| Compound | Symmetry | System | Functional | Remark | Result |
|---|---|---|---|---|---|
| TiSi(100) surface | No. 65 | 9.0 Å slab | rVV10 | - | electronic DOS in a window of about ±0.2 eV centered on the Fermi energy 0.840 states/eV per atom |
| Ba3Nb2S7 | No. 139 | Nb-site Ta, site fraction 1/4 | N12 | - | electronic DOS in a window of about ±0.4 eV centered on the Fermi energy 0.264 states/eV per atom |
| Sc5Ag4Al(110) surface | No. 123 | 9.6 Å slab | r2SCAN+D3(BJ) | - | specific surface energy 1.6 J/m^2 |
| A15 W | - | - | HSE12s | doubtful: the average over energy may be far from the value at the Fermi level itself, and can even change the other way | electronic DOS in a window of about ±0.4 eV centered on the Fermi energy 0.274 states/eV per atom |
| Mg15Rh3Cu2Hg | No. 12 | - | SOGGA | - | electronic DOS in a window of about ±0.4 eV centered on the Fermi energy 0.423 states/eV per atom; energy of mixing ΔE_mix (reference states: Mg5RhCu and Mg5RhHg, both in space group P4/mmm) 1.861 meV/atom |
| RbKSb2S4 | C2 | (100) surface, 15.2 Å film | DFT-HSE06 | - | theoretical band gap Eg 2.5 eV |
| Ce5Si3 | No. 140 | Si-site Ga (10-fold site), site fraction 1/12 | DFT-PBEsol | - | energy of substitution 0.6 eV |
| Sc4Sb2AsTe | No. 10 | As-site Ge, site fraction 1/4 | DFT-r2SCAN | - | unit-cell edge length a 7.089 angstrom; unit-cell edge length b 4.080 angstrom; length of lattice vector c 7.088 angstrom; avg. dopant–NN distance (6 neighbors) 2.784 angstrom; ΔV_atom/V_atom 0.226 % |
| ordered Sr1.25Ca0.75Ni | No. 1 | - | DFT-r2SCAN | - | E_f 0.0 eV atom⁻¹ |
| Mg6PtGa2 | No. 157 | Mg-site Sn (13-fold site), site fraction 1/36 | optPBE-vdW | - | electronic DOS in a window of about ±0.4 eV centered on the Fermi energy 0.361 states/eV per atom |
| Ca2Cu3NiAs4 | No. 115 | neutral Cu vacancy defect (5-fold site), supercell size: 30 atoms | DFT (LDA) | - | electronic DOS in a window of about ±0.4 eV centered on the Fermi energy 0.421 states/eV per atom |
| PdNiSn4 | P4/mmm | (101) surface, 14.6 Å film | DFT-r2SCAN | - | electronic DOS in a window of about ±0.2 eV centered on the Fermi energy 0.420 states/eV per atom |
| Sn3GeSi8 | No. 156 | Si-site P (site 6 of 8), site fraction 1/24 | DFT-PBEsol | - | theoretical energy of the lowest unoccupied state relative to the highest occupied state 0.000 eV |
| FeCo4Pt6Cu | No. 25 | - | r2SCAN+rVV10 | doubtful: it includes the strain energy of another functional's geometry | E_f -0.2 eV atom⁻¹ |
| SrAg2Te2 | No. 164 | neutral Sr self-interstitial, 45-atom supercell, referenced to the pure elements | PBEsol+D3(BJ) | doubtful: it includes the strain energy of another functional's geometry | defect formation enthalpy ΔHf -0.6 eV |
| CdHg3Zn2Te6 | No. 6 | neutral Zn vacancy defect (site 1 of 2), 24-atom supercell, referenced to the pure elements | PET-OMAD-S (machine-learned potential) | - | defect formation enthalpy ΔHf 2.0 eV |
| K2W2O7(010) surface | No. 14 | 13.7 Å slab | DFT (LDA) | - | conduction band minimum below the vacuum level 3.8 eV |
| open-framework Si (Si24) | Cmcm | Te substituting for Si (site 2 of 3), 1 in 36 | DFT (LDA) | doubtful | total spin moment per cell 0.000 μ_B |
| Ga2B3N5 | No. 8 | - | DFT-HSE06 | - | theoretical largest energy gap near the Fermi level 4.214 eV; theoretical energy of the lowest unoccupied state relative to the highest occupied state 4.214 eV |
| C38-type MnAlGe | - | Ge-site Ni, 25% Ni doping | DFT-PBEsol | - | unit-cell edge length a 3.773 angstrom; length of lattice vector c 5.897 angstrom; avg. dopant–NN distance (9 neighbors) 2.550 angstrom; ΔV_atom/V_atom -2.699 % |
| LaNiO6I | No. 149 | - | SOGGA | doubtful | orientationally averaged effective hole mass (harmonic average) 4.348 m0 |
| Ba3Se2Po | No. 164 | neutral H in an interstitial position, 24-atom supercell, referenced to the pure elements | DFT-HSE06 | doubtful: it includes the strain energy of another functional's geometry | defect formation enthalpy ΔHf 1.8 eV |
| ordered Mg0.6Zn0.4S0.2Se0.8 | No. 5 | - | AK13 | - | conduction-band effective mass 0.36 m0 |
| Cs2AgCl3 | No. 62 | neutral H in an interstitial position, supercell size: 48 atoms | BEEF-vdW | - | theoretical energy of the lowest unoccupied state relative to the highest occupied state 0.512 eV |